Relaxed structures from a DFT study of these cases:
- the reaction Hf(Me2amd)2* + F* + H(Me2amd)(g) → Hf(Me2amd)3* + HF(g) (Me2amd = N,N'-dimethylacetamidinate) at a top Hf atom (originally bonded to 6 F) on amorphous HfF4
- the reaction Hf(Me2amd)3* + F* → Hf vacancy + HfF(Me2amd)3(g) (Me2amd = N,N'-dimethylacetamidinate) at a top Hf atom (originally bonded to 6 F) on amorphous HfF4
- the reaction Hf* + 4 F* → Hf vacancy + HfF4(g) at a top Hf atom (originally bonded to 6 F) on amorphous HfF4
- the reaction Hf* + 4 F* + 3 H(Me2amd)(g) → Hf vacancy + HfF(Me2amd)3(g) + 3 HF(g) (Me2amd = N,N'-dimethylacetamidinate) at a top Hf atom (originally bonded to 6 F) on amorphous HfF4
- a top Hf atom (originally bonded to 6 F) carrying 2 Me2amd (the surface has 2 F fewer; Me2amd = N,N'-dimethylacetamidinate) on amorphous HfF4
- a top Hf atom (originally bonded to 6 F) carrying 3 Me2amd (the surface has 3 F fewer; Me2amd = N,N'-dimethylacetamidinate) on amorphous HfF4

They can include metastable forms and reference structures, such as a clean host or a free molecule. Learned potentials proposed many of the starting structures, and made any amorphous part.

A slab (C12F81H27Hf21N6), relaxed in r2SCAN+rVV10 with the first 41 atoms held:
147
Lattice="11.8 0 0 0 11.8 0 0 0 30" pbc="T T F"
F 5.717 9.584 6
F 1.492 7.548 6.907
F 9.397 2.659 7.144
F 1.214 11.111 7.293
F 5.964 4.958 7.647
F 2.848 3.16 7.697
F 9.274 11.02 7.718
F 5.382 11.571 7.737
F 3.58 6.214 7.822
F 3.494 8.928 7.803
Hf 5.394 9.531 7.841
F 5.854 7.575 8.051
F 11.416 1.073 8.326
F 5.754 2.096 8.572
F 0.294 3.442 8.555
F 7.288 9.639 8.612
F 8.407 6.707 8.658
Hf 2.073 7.484 8.687
Hf 10.201 2.698 8.822
F 10.072 4.825 8.817
F 11.653 7.276 8.796
F 3.118 0.094 8.944
F 1.584 5.478 9.087
Hf 5.205 5.897 9.073
Hf 1.021 11.507 9.11
F 1.482 9.423 9.271
Hf 2.189 3.504 9.42
Hf 8.826 10.73 9.517
Hf 5.036 0.693 9.615
F 9.318 0.978 9.594
F 9.474 8.8 9.646
Hf 9.971 6.732 9.745
F 4.931 10.3 9.732
F 11.016 10.793 9.744
F 8.427 3.249 9.844
F 3.878 7.447 9.807
F 1.375 1.622 9.867
F 7.02 11.754 9.894
F 3.743 4.77 10.005
F 3.712 2.307 10.123
F 6.196 4.356 10.172
F 6.193 6.856 10.587
F 1.6 7.31 10.805
F 10.865 2.772 10.856
F 10.931 5.339 10.99
F 1.738 11.208 11.121
F 6.033 1.932 11.173
F 1.312 3.91 11.309
F 8.643 6.569 11.256
F 10.984 7.737 11.362
F 4.141 0.24 11.493
F 7.447 8.957 11.472
Hf 7.353 3.421 11.552
F 9.019 11.024 11.593
F 8.426 1.647 12.034
F 11.332 0.21 12.076
F 9.152 4.069 12.213
F 6.874 5.179 12.445
F 2.299 9.2 12.414
Hf 11.305 4.018 12.542
Hf 7.096 7.332 12.465
Hf 0.815 7.786 12.58
Hf 2.88 11.126 12.785
F 4.625 10.066 12.866
F 0.332 5.921 13.021
F 11.372 9.409 12.976
Hf 9.731 0.448 13.078
F 5.186 6.961 13.082
F 2.322 1.272 13.157
F 10.664 2.247 13.35
F 2.567 6.816 13.283
F 4.038 4.436 13.422
F 6.778 2.959 13.52
F 1.245 3.475 13.737
F 4.629 1.511 13.778
F 8.459 7.028 13.757
F 6.555 11.558 13.944
F 6.716 8.866 13.957
F 9.445 10.463 14.089
F 1.311 10.819 14.092
F 10.569 4.56 14.221
Hf 3.098 2.835 14.386
F 8.433 1.255 14.573
F 0.842 8.231 14.56
F 11.07 0.234 14.726
Hf 3.944 6.278 14.722
F 4.207 8.441 14.832
F 3.624 11.084 14.768
Hf 5.416 10.067 14.889
Hf 6.415 1.627 15.016
Hf 11.369 9.995 15.006
F 5.658 5.858 15.433
F 2.884 4.585 15.468
F 4.907 2.937 15.58
F 10.429 8.426 15.775
F 2.401 1.917 15.887
F 5.591 0.083 16.082
H 10.98 5.958 16.067
H 0.889 5.555 16.158
H 8.426 11.62 16.22
H 8.729 6.767 16.296
F 3.117 6.862 16.34
H 8.355 9.849 16.306
F 7.201 2.212 16.636
F 5.971 9.38 16.579
F 0.749 9.718 16.586
C 0.003 5.779 16.754
C 8.714 10.748 16.804
H 11.327 1.684 16.947
N 10.17 10.643 16.948
H 9.59 1.449 17.077
H 7.284 7.321 17.135
H 11.554 4.891 17.348
C 8.279 6.891 17.279
C 10.538 1.263 17.578
N 0.193 6.949 17.575
H 8.16 5.895 17.72
H 8.225 10.811 17.78
C 10.784 11.601 17.758
Hf 11.03 8.845 18.011
N 9.131 7.732 18.096
H 2.058 5.188 18.221
H 10.545 1.792 18.53
C 1.054 7.044 18.568
N 11.597 11.049 18.592
H 6.64 8.846 18.832
C 2.033 5.988 18.957
H 3.032 6.419 19.032
H 0.779 1.059 19.102
C 8.69 8.4 19.146
N 0.931 8.215 19.221
H 1.751 11.383 19.185
C 0.758 0 19.363
C 7.266 8.378 19.597
H 6.923 7.346 19.692
N 9.667 9.127 19.708
H 1.771 5.578 19.936
H 2.805 8.812 20.002
C 1.788 8.552 20.325
H 0.548 11.703 20.432
H 7.126 8.896 20.542
H 8.758 10.886 20.49
H 1.378 9.416 20.847
C 9.423 10.059 20.778
H 1.87 7.739 21.057
H 10.372 10.498 21.083
H 8.991 9.574 21.66

A slab (C12F81H27Hf21N6), relaxed in r2SCAN+rVV10 with the first 41 atoms held:
147
Lattice="11.8 0 0 0 11.8 0 0 0 30" pbc="T T F"
F 5.717 9.584 6
F 1.492 7.548 6.907
F 9.397 2.659 7.144
F 1.214 11.111 7.293
F 5.964 4.958 7.647
F 2.848 3.16 7.697
F 9.274 11.02 7.718
F 5.382 11.571 7.737
F 3.58 6.214 7.822
F 3.494 8.928 7.803
Hf 5.394 9.531 7.841
F 5.854 7.575 8.051
F 11.416 1.073 8.326
F 5.754 2.096 8.572
F 0.294 3.442 8.555
F 7.288 9.639 8.612
F 8.407 6.707 8.658
Hf 2.073 7.484 8.687
Hf 10.201 2.698 8.822
F 10.072 4.825 8.817
F 11.653 7.276 8.796
F 3.118 0.094 8.944
F 1.584 5.478 9.087
Hf 5.205 5.897 9.073
Hf 1.021 11.507 9.11
F 1.482 9.423 9.271
Hf 2.189 3.504 9.42
Hf 8.826 10.73 9.517
Hf 5.036 0.693 9.615
F 9.318 0.978 9.594
F 9.474 8.8 9.646
Hf 9.971 6.732 9.745
F 4.931 10.3 9.732
F 11.016 10.793 9.744
F 8.427 3.249 9.844
F 3.878 7.447 9.807
F 1.375 1.622 9.867
F 7.02 11.754 9.894
F 3.743 4.77 10.005
F 3.712 2.307 10.123
F 6.196 4.356 10.172
F 6.183 6.855 10.597
F 1.589 7.31 10.79
F 10.864 2.772 10.858
F 10.929 5.339 10.994
F 1.74 11.22 11.118
F 6.035 1.932 11.173
F 1.311 3.91 11.311
F 8.638 6.569 11.255
F 10.977 7.737 11.358
F 4.148 0.239 11.495
F 7.44 8.957 11.476
Hf 7.356 3.419 11.553
F 9.018 11.024 11.594
F 8.429 1.645 12.04
F 11.332 0.202 12.086
F 9.154 4.067 12.219
F 6.879 5.174 12.448
F 2.291 9.207 12.391
Hf 11.306 4.017 12.547
Hf 7.094 7.331 12.468
Hf 0.814 7.785 12.567
Hf 2.882 11.124 12.782
F 4.62 10.056 12.868
F 0.332 5.924 13.027
F 11.366 9.4 12.975
Hf 9.731 0.442 13.086
F 5.201 6.934 13.119
F 2.327 1.271 13.16
F 2.58 6.816 13.211
F 10.665 2.243 13.353
F 4.019 4.444 13.438
F 6.784 2.954 13.523
F 1.248 3.473 13.741
F 4.632 1.514 13.779
F 8.461 7.028 13.757
F 6.552 11.551 13.949
F 6.714 8.862 13.963
F 9.455 10.447 14.086
F 1.307 10.823 14.083
F 10.579 4.556 14.231
Hf 3.097 2.826 14.401
F 0.883 8.245 14.538
F 8.435 1.239 14.584
F 11.066 0.228 14.736
Hf 3.886 6.28 14.712
F 4.204 8.435 14.839
F 3.619 11.082 14.766
Hf 5.411 10.06 14.899
Hf 6.417 1.62 15.018
Hf 11.38 9.987 15.002
F 2.878 4.566 15.496
F 4.91 2.935 15.583
F 5.546 5.914 15.568
F 10.509 8.369 15.775
F 2.403 1.896 15.893
F 5.581 0.087 16.083
F 2.858 6.915 16.189
H 8.421 7.208 16.193
H 8.38 9.775 16.235
H 8.398 11.549 16.244
H 0.697 5.444 16.266
H 10.773 5.766 16.359
F 7.203 2.214 16.636
F 5.945 9.385 16.592
F 0.78 9.716 16.575
C 8.708 10.654 16.783
N 10.168 10.587 16.932
H 11.184 1.652 16.964
C 11.671 5.634 16.957
H 9.464 1.356 17.163
C 8.183 7.059 17.245
H 7.133 7.325 17.386
H 8.305 5.992 17.461
C 10.436 1.199 17.624
H 11.532 4.744 17.583
N 0.093 6.822 17.747
H 8.214 10.637 17.757
C 10.74 11.544 17.772
N 9.057 7.89 18.05
Hf 11.096 8.798 17.987
H 2.105 5.137 18.124
C 1.149 7.009 18.54
H 10.462 1.72 18.58
N 11.564 11.003 18.606
H 3.186 6.405 18.711
C 2.19 5.973 18.812
N 1.147 8.219 19.092
H 1.693 11.548 19.141
H 0.512 1.048 19.341
C 9.068 7.865 19.363
H 3.12 8.93 19.374
C 0.664 11.771 19.431
H 7.35 6.614 19.646
H 2.083 5.611 19.839
C 2.225 8.649 19.945
N 10.04 8.651 19.865
C 8.168 7.038 20.221
H 1.912 9.524 20.515
H 0.544 11.483 20.478
H 8.741 6.221 20.67
H 2.519 7.879 20.668
H 7.768 7.639 21.039
C 10.367 8.663 21.266
H 11.217 9.327 21.422
H 10.654 7.673 21.646
H 9.54 9.032 21.884

A slab (C12F81H27Hf21N6), relaxed in r2SCAN+rVV10 with the first 41 atoms held:
147
Lattice="11.8 0 0 0 11.8 0 0 0 30" pbc="T T F"
F 5.717 9.584 6
F 1.492 7.548 6.907
F 9.397 2.659 7.144
F 1.214 11.111 7.293
F 5.964 4.958 7.647
F 2.848 3.16 7.697
F 9.274 11.02 7.718
F 5.382 11.571 7.737
F 3.58 6.214 7.822
F 3.494 8.928 7.803
Hf 5.394 9.531 7.841
F 5.854 7.575 8.051
F 11.416 1.073 8.326
F 5.754 2.096 8.572
F 0.294 3.442 8.555
F 7.288 9.639 8.612
F 8.407 6.707 8.658
Hf 2.073 7.484 8.687
Hf 10.201 2.698 8.822
F 10.072 4.825 8.817
F 11.653 7.276 8.796
F 3.118 0.094 8.944
F 1.584 5.478 9.087
Hf 5.205 5.897 9.073
Hf 1.021 11.507 9.11
F 1.482 9.423 9.271
Hf 2.189 3.504 9.42
Hf 8.826 10.73 9.517
Hf 5.036 0.693 9.615
F 9.318 0.978 9.594
F 9.474 8.8 9.646
Hf 9.971 6.732 9.745
F 4.931 10.3 9.732
F 11.016 10.793 9.744
F 8.427 3.249 9.844
F 3.878 7.447 9.807
F 1.375 1.622 9.867
F 7.02 11.754 9.894
F 3.743 4.77 10.005
F 3.712 2.307 10.123
F 6.196 4.356 10.172
F 6.188 6.857 10.592
F 1.606 7.301 10.794
F 10.862 2.764 10.862
F 10.919 5.333 10.998
F 1.732 11.221 11.117
F 6.032 1.93 11.174
F 1.306 3.911 11.307
F 8.638 6.577 11.254
F 10.997 7.729 11.347
F 4.143 0.24 11.492
F 7.429 8.966 11.483
Hf 7.352 3.417 11.554
F 9.015 11.029 11.594
F 11.329 0.178 12.12
F 8.421 1.642 12.05
F 9.148 4.062 12.221
F 6.878 5.175 12.447
F 2.301 9.206 12.38
Hf 11.298 4.012 12.549
Hf 7.09 7.334 12.466
Hf 0.832 7.771 12.568
Hf 2.877 11.126 12.777
F 4.622 10.066 12.87
F 0.333 5.917 13.028
F 11.362 9.362 12.981
Hf 9.719 0.438 13.1
F 5.192 6.944 13.101
F 2.324 1.277 13.15
F 2.588 6.791 13.229
F 10.653 2.237 13.361
F 4.029 4.428 13.437
F 6.777 2.95 13.527
F 1.231 3.462 13.734
F 8.467 7.038 13.744
F 4.62 1.505 13.788
F 6.703 8.856 13.98
F 6.54 11.548 13.958
F 9.454 10.43 14.075
F 1.285 10.844 14.057
F 10.569 4.564 14.229
Hf 3.083 2.831 14.394
F 0.96 8.27 14.526
F 8.418 1.223 14.604
Hf 3.912 6.277 14.722
F 11.036 0.218 14.773
F 4.186 8.433 14.822
F 3.597 11.07 14.768
Hf 5.393 10.061 14.9
Hf 6.4 1.622 15.025
Hf 11.386 9.976 14.989
F 2.836 4.59 15.465
F 5.607 5.845 15.469
F 4.889 2.938 15.586
F 10.57 8.301 15.707
F 2.392 1.91 15.895
F 5.563 0.083 16.086
H 8.599 6.829 16.055
H 8.369 9.675 16.188
H 8.377 11.45 16.248
F 3.057 6.88 16.321
H 10.694 5.424 16.546
F 7.18 2.211 16.646
F 5.906 9.38 16.604
F 0.778 9.719 16.559
H 0.513 4.8 16.827
C 8.69 10.541 16.763
N 10.146 10.474 16.925
H 9.582 1.274 17.007
H 7.217 7.394 16.996
C 8.192 6.902 17.061
H 11.289 1.583 17.332
C 11.474 5.321 17.298
H 8.03 5.883 17.431
C 10.394 1.07 17.699
H 8.184 10.503 17.733
N 0.057 6.631 17.766
C 10.691 11.41 17.804
N 9.119 7.629 17.9
Hf 11.106 8.656 17.926
H 2.49 5.29 18.027
H 11.086 4.69 18.11
C 1.131 6.85 18.514
N 11.501 10.865 18.647
H 10.148 1.5 18.672
C 2.073 5.765 18.915
N 1.217 8.131 18.88
H 3.322 8.253 18.931
H 1.372 0.28 19.008
C 8.817 8.052 19.101
H 6.732 8.443 19.085
H 2.462 9.762 19.17
C 2.438 8.697 19.4
H 1.519 5.003 19.469
H 2.884 6.137 19.536
C 0.508 11.667 19.539
H 7.162 6.862 19.706
C 7.459 7.913 19.708
N 9.875 8.653 19.691
H 11.746 0.702 19.968
H 0.878 11.043 20.35
H 2.529 8.586 20.488
H 7.413 8.299 20.723
C 9.775 9.348 20.948
H 9.1 10.214 20.908
H 10.763 9.716 21.223
H 9.436 8.693 21.758

A slab (C12F81H27Hf21N6), relaxed in r2SCAN+rVV10 with the first 41 atoms held:
147
Lattice="11.8 0 0 0 11.8 0 0 0 30" pbc="T T F"
F 5.717 9.584 6
F 1.492 7.548 6.907
F 9.397 2.659 7.144
F 1.214 11.111 7.293
F 5.964 4.958 7.647
F 2.848 3.16 7.697
F 9.274 11.02 7.718
F 5.382 11.571 7.737
F 3.58 6.214 7.822
F 3.494 8.928 7.803
Hf 5.394 9.531 7.841
F 5.854 7.575 8.051
F 11.416 1.073 8.326
F 5.754 2.096 8.572
F 0.294 3.442 8.555
F 7.288 9.639 8.612
F 8.407 6.707 8.658
Hf 2.073 7.484 8.687
Hf 10.201 2.698 8.822
F 10.072 4.825 8.817
F 11.653 7.276 8.796
F 3.118 0.094 8.944
F 1.584 5.478 9.087
Hf 5.205 5.897 9.073
Hf 1.021 11.507 9.11
F 1.482 9.423 9.271
Hf 2.189 3.504 9.42
Hf 8.826 10.73 9.517
Hf 5.036 0.693 9.615
F 9.318 0.978 9.594
F 9.474 8.8 9.646
Hf 9.971 6.732 9.745
F 4.931 10.3 9.732
F 11.016 10.793 9.744
F 8.427 3.249 9.844
F 3.878 7.447 9.807
F 1.375 1.622 9.867
F 7.02 11.754 9.894
F 3.743 4.77 10.005
F 3.712 2.307 10.123
F 6.196 4.356 10.172
F 6.197 6.856 10.583
F 1.604 7.308 10.809
F 10.864 2.77 10.857
F 10.93 5.338 10.99
F 1.735 11.205 11.12
F 6.032 1.932 11.173
F 1.31 3.911 11.308
F 8.645 6.569 11.258
F 10.99 7.736 11.359
F 4.139 0.24 11.491
F 7.447 8.957 11.474
Hf 7.352 3.421 11.552
F 9.017 11.025 11.593
F 8.424 1.646 12.035
F 11.33 0.206 12.081
F 9.15 4.069 12.213
F 6.873 5.179 12.445
F 2.301 9.198 12.416
Hf 11.302 4.017 12.542
Hf 7.096 7.331 12.466
Hf 0.818 7.783 12.582
Hf 2.877 11.126 12.783
F 4.624 10.068 12.865
F 0.328 5.921 13.024
F 11.369 9.401 12.979
Hf 9.727 0.448 13.079
F 2.32 1.274 13.148
F 5.179 6.969 13.068
F 10.66 2.247 13.35
F 2.565 6.809 13.298
F 4.043 4.428 13.412
F 6.776 2.956 13.52
F 1.24 3.473 13.733
F 4.625 1.502 13.777
F 8.457 7.031 13.759
F 6.552 11.554 13.945
F 6.709 8.864 13.957
F 9.444 10.461 14.087
F 1.303 10.826 14.082
F 10.568 4.559 14.223
Hf 3.096 2.835 14.375
F 8.429 1.251 14.576
F 0.849 8.238 14.563
F 11.064 0.236 14.729
Hf 3.96 6.274 14.722
F 4.195 8.438 14.828
F 3.614 11.079 14.768
Hf 5.408 10.064 14.887
Hf 6.41 1.624 15.015
Hf 11.367 9.997 15.005
F 5.691 5.837 15.381
F 2.88 4.589 15.45
F 4.904 2.937 15.573
F 10.437 8.423 15.782
F 2.4 1.922 15.879
H 11.294 6.052 15.883
F 5.582 0.078 16.079
H 8.401 11.591 16.213
H 8.358 9.821 16.297
H 1.008 5.356 16.45
H 8.926 6.522 16.404
F 3.209 6.83 16.386
F 7.191 2.201 16.64
F 5.968 9.37 16.571
F 0.751 9.74 16.584
C 0.064 5.796 16.772
C 8.703 10.723 16.797
H 11.285 1.695 16.946
H 7.461 7.342 16.931
N 10.16 10.639 16.944
H 9.55 1.442 17.073
H 11.29 5.036 17.317
C 8.361 6.827 17.281
C 10.499 1.265 17.576
N 0.265 6.985 17.562
H 8.046 5.922 17.813
H 8.21 10.779 17.773
C 10.761 11.605 17.753
Hf 11.039 8.853 18.011
N 9.192 7.67 18.118
H 2.076 5.205 18.33
H 10.501 1.792 18.529
C 1.072 7.077 18.598
N 11.579 11.063 18.589
H 6.663 8.772 18.714
H 0.799 1.068 19.04
C 2.027 6.021 19.045
C 8.703 8.373 19.127
H 3.024 6.45 19.15
N 0.92 8.25 19.244
H 1.714 11.369 19.255
C 0.73 0.027 19.361
C 7.264 8.342 19.52
H 6.935 7.308 19.634
N 9.647 9.136 19.693
H 1.725 5.633 20.021
H 2.75 8.852 20.122
H 0.468 0.003 20.423
C 1.718 8.588 20.392
H 7.074 8.889 20.44
H 8.683 10.906 20.38
C 9.347 10.1 20.721
H 1.279 9.451 20.892
H 10.277 10.563 21.049
H 1.765 7.775 21.126
H 8.886 9.638 21.601

A slab (C12F81H27Hf21N6), relaxed in r2SCAN+rVV10 with the first 41 atoms held:
147
Lattice="11.8 0 0 0 11.8 0 0 0 30" pbc="T T F"
F 5.717 9.584 6
F 1.492 7.548 6.907
F 9.397 2.659 7.144
F 1.214 11.111 7.293
F 5.964 4.958 7.647
F 2.848 3.16 7.697
F 9.274 11.02 7.718
F 5.382 11.571 7.737
F 3.58 6.214 7.822
F 3.494 8.928 7.803
Hf 5.394 9.531 7.841
F 5.854 7.575 8.051
F 11.416 1.073 8.326
F 5.754 2.096 8.572
F 0.294 3.442 8.555
F 7.288 9.639 8.612
F 8.407 6.707 8.658
Hf 2.073 7.484 8.687
Hf 10.201 2.698 8.822
F 10.072 4.825 8.817
F 11.653 7.276 8.796
F 3.118 0.094 8.944
F 1.584 5.478 9.087
Hf 5.205 5.897 9.073
Hf 1.021 11.507 9.11
F 1.482 9.423 9.271
Hf 2.189 3.504 9.42
Hf 8.826 10.73 9.517
Hf 5.036 0.693 9.615
F 9.318 0.978 9.594
F 9.474 8.8 9.646
Hf 9.971 6.732 9.745
F 4.931 10.3 9.732
F 11.016 10.793 9.744
F 8.427 3.249 9.844
F 3.878 7.447 9.807
F 1.375 1.622 9.867
F 7.02 11.754 9.894
F 3.743 4.77 10.005
F 3.712 2.307 10.123
F 6.196 4.356 10.172
F 6.266 6.883 10.512
F 1.455 7.363 10.71
F 10.867 2.798 10.784
F 11.001 5.381 11.025
F 6.034 1.922 11.165
F 1.616 11.222 11.183
F 1.292 3.879 11.297
F 8.673 6.579 11.253
F 4.112 0.144 11.508
F 11.002 7.81 11.546
F 7.517 8.993 11.461
Hf 7.335 3.424 11.564
F 9.068 11.105 11.568
F 8.437 1.672 12.053
F 9.179 4.059 12.195
F 6.895 5.202 12.432
Hf 7.087 7.366 12.43
Hf 11.287 3.874 12.522
F 2.554 6.211 12.48
F 2.097 9.091 12.485
Hf 0.891 7.452 12.614
F 5.056 6.884 12.76
Hf 2.842 11.037 12.834
F 11.008 1.784 12.902
F 11.174 10.979 12.934
F 4.455 9.855 12.977
Hf 9.567 0.402 13.199
F 2.289 1.198 13.224
F 4.024 4.317 13.276
F 0.068 5.753 13.279
F 6.786 2.97 13.51
F 4.604 1.68 13.677
F 1.219 3.429 13.672
F 8.455 7.038 13.703
F 6.492 8.685 13.885
F 11.568 8.514 13.999
F 6.327 11.558 13.969
Hf 3.764 6.25 14.213
F 9.167 10.484 14.154
F 1.36 10.689 14.209
F 10.515 3.853 14.268
Hf 3.034 2.819 14.402
F 1.915 7.251 14.489
F 8.301 1.183 14.573
F 3.716 11.273 14.686
F 4.226 8.137 14.874
F 10.709 0.401 15.042
Hf 6.28 1.617 15.022
Hf 11.218 10.248 15.04
Hf 5.375 9.977 15.103
F 5.291 5.741 15.228
F 2.761 4.769 15.27
F 4.757 2.93 15.632
H 9.186 5.459 15.769
F 2.271 2.016 15.918
H 10.243 6.85 15.886
F 7.144 9.873 16.011
F 5.568 0.194 16.202
F 9.933 9.369 16.232
C 9.512 6.259 16.435
F 7.167 2.404 16.498
F 0.529 10.372 16.562
F 4.456 9.744 16.736
N 8.416 7.119 16.819
H 6.186 4.815 17.228
H 10.02 5.81 17.299
C 7.291 6.641 17.343
H 7.922 4.586 17.43
H 9.794 1.04 17.516
H 11.72 7.963 17.493
N 6.414 7.61 17.612
C 7.08 5.21 17.711
Hf 8.177 9.034 17.823
H 4.736 6.372 17.901
H 10.773 11.427 17.93
C 9.885 0.193 18.207
N 8.736 11.12 18.167
C 5.212 7.259 18.335
H 4.502 8.078 18.269
C 11.561 8.155 18.553
N 6.675 10.506 18.7
H 4.76 11.401 18.723
C 7.567 11.477 18.717
H 6.926 5.137 18.791
N 10.163 8.422 18.787
H 0.4 9.005 18.819
H 6.305 1.366 19.041
H 8.027 1.762 18.966
H 0.11 7.272 19.098
H 10.067 0.597 19.21
C 7.305 1.027 19.31
H 4.844 9.768 19.346
C 5.381 10.711 19.305
H 5.398 7.038 19.396
N 8.279 8.415 19.914
C 9.608 8.254 19.965
H 5.46 11.099 20.329
H 7.351 0.97 20.402
H 6.423 8.603 20.799
C 7.462 8.484 21.097
C 10.352 7.913 21.219
H 11.371 8.295 21.185
H 10.404 6.827 21.336
H 7.532 7.576 21.708
H 7.714 9.341 21.737
H 9.847 8.315 22.096

A slab (C12F81H27Hf21N6), relaxed in r2SCAN+rVV10 with the first 41 atoms held:
147
Lattice="11.8 0 0 0 11.8 0 0 0 30" pbc="T T F"
F 5.717 9.584 6
F 1.492 7.548 6.907
F 9.397 2.659 7.144
F 1.214 11.111 7.293
F 5.964 4.958 7.647
F 2.848 3.16 7.697
F 9.274 11.02 7.718
F 5.382 11.571 7.737
F 3.58 6.214 7.822
F 3.494 8.928 7.803
Hf 5.394 9.531 7.841
F 5.854 7.575 8.051
F 11.416 1.073 8.326
F 5.754 2.096 8.572
F 0.294 3.442 8.555
F 7.288 9.639 8.612
F 8.407 6.707 8.658
Hf 2.073 7.484 8.687
Hf 10.201 2.698 8.822
F 10.072 4.825 8.817
F 11.653 7.276 8.796
F 3.118 0.094 8.944
F 1.584 5.478 9.087
Hf 5.205 5.897 9.073
Hf 1.021 11.507 9.11
F 1.482 9.423 9.271
Hf 2.189 3.504 9.42
Hf 8.826 10.73 9.517
Hf 5.036 0.693 9.615
F 9.318 0.978 9.594
F 9.474 8.8 9.646
Hf 9.971 6.732 9.745
F 4.931 10.3 9.732
F 11.016 10.793 9.744
F 8.427 3.249 9.844
F 3.878 7.447 9.807
F 1.375 1.622 9.867
F 7.02 11.754 9.894
F 3.743 4.77 10.005
F 3.712 2.307 10.123
F 6.196 4.356 10.172
F 6.29 6.879 10.501
F 1.472 7.403 10.709
F 10.86 2.832 10.767
F 11.014 5.368 11.016
F 6.034 1.917 11.167
F 1.602 11.193 11.199
F 1.304 3.856 11.311
F 8.682 6.57 11.275
F 4.079 0.151 11.496
F 11.001 7.782 11.515
F 7.543 8.97 11.508
Hf 7.336 3.419 11.561
F 9.005 11.136 11.573
F 8.454 1.7 12.048
F 9.178 4.074 12.208
F 6.862 5.186 12.431
F 2.56 6.185 12.441
Hf 7.085 7.335 12.44
Hf 11.306 3.858 12.511
Hf 0.891 7.451 12.61
F 2.173 9.067 12.557
F 5.033 6.947 12.683
F 11.093 1.74 12.791
F 10.988 10.784 12.933
Hf 2.828 11.039 12.86
F 4.535 9.944 12.985
Hf 9.604 0.425 13.192
F 2.313 1.235 13.197
F 4.02 4.274 13.213
F 0.057 5.739 13.27
F 6.711 2.952 13.495
F 1.246 3.448 13.704
F 4.584 1.507 13.768
F 8.384 6.923 13.772
F 11.641 8.546 13.904
F 6.526 8.671 13.925
F 6.446 11.537 13.998
Hf 3.772 6.245 14.141
F 1.239 10.869 14.103
F 10.525 3.744 14.256
Hf 3.072 2.81 14.383
F 9.041 10.704 14.35
F 8.36 1.368 14.545
F 1.925 7.179 14.478
F 4.219 8.138 14.839
F 3.606 11.064 14.789
F 10.88 0.45 14.894
Hf 6.322 1.576 15.013
F 5.39 5.758 15.028
Hf 5.402 9.959 15.101
Hf 11.136 10.208 15.111
F 2.858 4.763 15.268
H 8.38 4.729 15.51
H 10.447 6.008 15.478
F 4.851 2.964 15.558
F 9.842 8.721 15.591
F 2.348 2.034 15.939
F 5.483 0.116 16.12
F 7.21 9.821 16.092
F 0.751 9.639 16.254
H 6.863 4.606 16.419
C 7.918 4.84 16.497
H 9.033 0.71 16.614
C 10.539 6.091 16.564
F 7.085 2.095 16.671
H 11.417 6.701 16.782
F 4.71 9.567 16.827
H 10.712 5.083 16.958
C 8.156 6.229 16.967
H 5.123 7.356 17.138
N 10.178 10.826 17.1
H 8.406 4.12 17.156
N 9.374 6.714 17.156
N 7.217 7.154 17.206
C 9.778 0.421 17.343
H 10.61 1.125 17.26
Hf 8.679 8.78 17.412
H 5.692 5.749 17.615
C 5.896 6.819 17.682
H 7.024 0.065 18.134
C 10.919 10.283 18.131
H 0.567 0.043 18.282
H 9.328 0.516 18.334
N 10.689 9.026 18.323
H 5.798 7.114 18.736
H 5.72 10.906 18.811
N 7.652 10.033 18.892
C 0.079 11.107 18.921
C 6.772 11.181 18.94
H 0.71 8.205 18.963
H 11.071 7.202 19.207
C 11.454 8.219 19.246
H 0.837 10.48 19.385
N 8.381 8.064 19.546
H 8.996 6.106 19.722
H 11.348 11.648 19.71
C 7.556 9.057 19.804
H 6.875 11.731 19.883
C 8.341 6.805 20.242
H 7.34 6.356 20.265
H 11.365 8.579 20.275
H 5.562 9.181 20.545
C 6.578 9.106 20.937
H 8.696 6.893 21.275
H 6.751 9.999 21.54
H 6.651 8.228 21.573
